First-principles data

CCSD(T)//ωB97X-D3(BJ) predicts that gas-phase SiH2Cl2 activation by PtCl2(CO)2 through oxidative addition to yield Pt(SiH2Cl)Cl3(CO)2 (remark: the same calculation in ωB97M-V missed its lab check on transition metals' reaction enthalpies) has a reaction enthalpy at 298 K of 116.5 kJ/mol.